{"compound": "a-Al2O3/β-Ga2O3(-201)", "system": "O vacancy (charge +2; 6.0 Å into the β-Ga2O3 from the interface; nearest its centre are Ga at 2.2 Å, Ga at 2.3 Å and Ga at 2.3 Å) in a stack", "method": "PBEsol on HSE06 geometries", "remark": "atoms' shifts narrowly missed their lab check; one small model of the interface; the glass has partly ordered", "average initial-state O 1s BE shift due to the defect for 2 atoms 3.0 Å from its center [eV]": 0.56, "defect-induced initial-state Ga 2p core-level shift for one atom 3.1 Å from the defect center [eV]": 0.31, "defect-induced initial-state O 1s core-level shift for one atom 3.2 Å from the defect center [eV]": 0.37, "defect-induced initial-state Ga 2p core-level shift for one atom 3.4 Å from the defect center [eV]": 0.47}
{"compound": "dissociation of adsorbed AlCl3 into adsorbed AlCl2 and Cl on CO-precovered Al/Co-terminated CoAl(110) (6.6 CO/nm²)", "system": "0.91 nm² cell", "method": "RPBE//rev-vdW-DF2", "remark": "the layer rearranges into a higher form than its reference, and a lower one may exist; the saddle has no imaginary mode on a rigid slab; the reactant is unbound in this method, so this means little", "forward barrier E_a,fwd, referenced to the adsorbed reactant [eV]": 1.16}
{"compound": "Zr-doped MgZnO2 (Pmc2₁) with 3.12% of the Mg sites replaced by Zr (6.6×10²⁰ cm⁻³)", "system": "ordered alloy, periodic array of neutral dopants, at the undoped r2SCAN lattice, no spin-orbit coupling", "method": "DFT-r2SCAN", "remark": "not checked against measurements", "E_F − E_CBM of the pure host at equal electron concentration with a homogeneous compensating background charge [eV]": 1.101}
{"compound": "unsupported (001) nanosheet comprising 8 cationic layers of orthorhombic Pca21-ZrO2", "system": "polar axis c, with 1 × (OH⁻ added on the positive face and H⁺ added on the negative face) per 27 Å² cell", "method": "PBEsol on r2SCAN+rVV10 geometries", "remark": "not checked against measurements; rough, as the bare film leaves this phase", "ΔE per surface charge pair added by H2O uptake, vs. the bare slab (negative if favorable) [eV]": -0.546}
{"compound": "silicon-I", "system": "complex of an O interstitial and a F interstitial (O(i)–F(i)), net spin 1 μB at charge 0 and 0 μB at charge -1, in a metastable form at charge -1", "method": "DFT-HSE06", "remark": "one charge is never the lowest (negative U); one charge would lose its carrier to a band; such energies were too low in their lab check", "vertical excitation energy from the defect level to the CBM, initial charge state -1 [eV]": 0.12, "E_em for hole capture at q = -1 (vertical, if radiative) [eV]": 1.02}
{"compound": "gas-phase protolysis MnCp2 + HI → MnCpI + CpH", "method": "transition-state theory with Eckart tunneling on ωB97M-V//ωB97X-D3(BJ)", "remark": "this method missed its lab check on rates; a ground state's spin is unsure", "log10 of the per-collision reaction probability at 100 °C in the high-pressure limit": -6.8, "log10 of the per-collision reaction probability at 200 °C in the high-pressure limit": -6.1, "log10 of the per-collision reaction probability at 300 °C in the high-pressure limit": -5.7, "log10 of the per-collision reaction probability at 400 °C in the high-pressure limit": -5.3}
{"compound": "PtAl", "space_group": "P213, no. 198", "system": "freestanding 0.73 nm thick membrane with (100) surface orientation, made, 6 atomic layers, both faces Al/Pt-terminated and cut 0.92 Å above the next Al/Pt layer, with 4.2 N atoms/nm² adsorbed in an ordered layer on the top face", "method": "RPBE on rescaled r2SCAN geometries", "remark": "this method missed its lab check on elements' work functions", "work function Φ averaged over both faces [eV]": 4.84}
{"compound": "diffusion of the interstitial N along the coincidence interface of NiAl(110) with Ta-terminated WC-type TaN(0001)", "system": "matched at 13:20 surface cells, rotated by 16.1°, TaN strained by 1.5% and -0.6%", "method": "DFT-r2SCAN", "remark": "this method missed its lab check; an idealized interface", "migration energy along [001] [eV]": 1.94, "migration energy along [1-10] [eV]": 1.94, "lowest-direction migration energy relative to bulk [eV]": 1.40, "migration barrier in the easiest direction minus the bulk's, plus the segregation energy [eV]": -1.41}
{"compound": "C", "space_group": "Fd-3m", "system": "Al on C's site next to N on C's site, charge +1, spin 1/2, about Cs symmetry, nucleus: Al with 1 N at 1.76 Å and 3 C at 1.76 to 1.80 Å, part of the defect, 1.79 Å from the atom with the most spin", "method": "r2SCAN on HSE06 geometries", "remark": "probably depends on the cell's size", "²⁷Al C_Q [MHz]": -15.1, "spin-up minus spin-down electron count in the atom's Voronoi cell [electrons]": 0.040}
{"compound": "monoclinic-phase HfO2 (-111), bare prior to replacing O with 2 F (5.3 per square nanometre)", "system": "recoil ejection of HfF4 from the surface, kick along the outward normal to the group HfF4 as a whole with ligands that it shared with its neighbours, which has 3 Hf-O, 1 Hf-F and 4 F-Hf bonds to the surface and whose Hf lies 1.86 Å below the highest atom, 1.31 nm² cell at 0 K, one trajectory after a recoil of 15.76 eV, the departing fragment being the kicked atoms with any ligands that hung on them, less any that have broken away", "method": "r2SCAN molecular dynamics", "remark": "may be off, as the trajectory didn't conserve energy well", "magnetic moment within the departing fragment's atomic spheres at 153.32 fs [Bohr magnetons]": 0.00, "magnetic moment within the departing fragment's atomic spheres at 189.13 fs [Bohr magnetons]": 0.00, "magnetic moment within the departing fragment's atomic spheres at 228.13 fs [Bohr magnetons]": 0.00, "magnetic moment within the departing fragment's atomic spheres at 272.27 fs [Bohr magnetons]": 0.22}
{"compound": "Ta4N3", "space_group": "I4/mmm, no. 139", "system": "F bound to the N vacancy, the lowest of the inequivalent N sites", "method": "PBEsol on rescaled r2SCAN geometries", "remark": "not checked against measurements; includes the vacancy's move to another kind of site", "log10 of the vacancy-to-host-atom ratio at which half of the fluorine is trapped at 100 °C": -11.2, "log10 of the vacancy-to-host-atom ratio at which half of the fluorine is trapped at 400 °C": -6.3, "log10 of the vacancy-to-host-atom ratio at which half of the fluorine is trapped at 800 °C": -3.9}
{"compound": "the reaction SiH2I2* → SiHI2* + H* on Si-terminated CoSi2(111) precovered with 3.4 (EtCp) per nm²", "system": "1.49 nm² cell", "method": "harmonic transition-state theory on RPBE//rev-vdW-DF2", "remark": "the layer has a lower arrangement that the search missed; the barrier may be too low, as DFT didn't follow the whole path; the reactant is unbound in this method, so this means little", "log10 k_f(200 °C) in s⁻¹": -10.5, "log10 k_f(300 °C) in s⁻¹": -6.4, "log10 k_f(400 °C) in s⁻¹": -3.5}
{"compound": "IGZO", "space_group": "P2/m, no. 10", "system": "complex of a vacant Ga site and Al incorporated on the Ga sublattice (Va(Ga)–Al(Ga)), Ga and Zn ordered in rows, charge -3, C1 symmetry, local vibrational mode: the 2nd highest of 2 found about its light atoms, mostly of atoms other than the defect's Al", "method": "DFT-r2SCAN", "remark": "its lab check passed, but had no case like this; may lie within the host's longitudinal optical band", "wave number within the harmonic approximation [cm^-1]": 713}
{"compound": "Nb_4/GaN(10-10) (clean surface)", "system": "lowest flat-lying form", "method": "r2SCAN+rVV10", "remark": "the flat form isn't level", "shortest Nb-Nb bond length in the cluster [Å]": 2.53, "distance to the nearest surface N atom [Å]": 1.89, "net atomic charge summed over the cluster, Bader method [e]": 2.70, "net Hirshfeld spin moment of the cluster [Bohr magnetons]": 1.8, "cluster–support adhesion energy, E_adh (gas-phase cluster fixed in the adsorbed geometry as reference, positive for binding) [eV]": 13.25}
{"compound": "Si-O bond breaking by H2O in the water-solvated Si(OSiH3)F2-OSiH3 cluster model of SiO2", "system": "4 further explicit waters, in pure water, associative path", "method": "ωB97M-V/SMD//B3LYP-D4", "remark": "this method missed its lab check; the change with temperature is unreliable", "Gibbs free energy barrier at 80 °C (largest rise from the reactants or any preceding minimum) [kJ mol⁻¹]": 57.1, "common logarithm of the transition-state theory (TST) rate per bond per second in pure water at 80 °C": 4.4, "Gibbs free energy barrier at 160 °C (largest rise from the reactants or any preceding minimum) [kJ mol⁻¹]": 74.2, "common logarithm of the transition-state theory (TST) rate per bond per second in pure water at 160 °C": 4.0}
{"compound": "α-cristobalite SiO2(101) with 4.9 single silanols per nm²", "system": "band of the Si-O stretch of OH bonded to Si (mixed with the bend of OH bonded to Si; motion of the slab's own bonds; 9 modes per cell) at the reacting site before the step O-H* + Hf(OiPr)4 → O-Hf(OiPr)3* + iPrOH, 1.6 nm² cell", "method": "r2SCAN+rVV10", "remark": "not checked against measurements", "IR intensity per cell with the field normal to the surface [km/mol]": 730}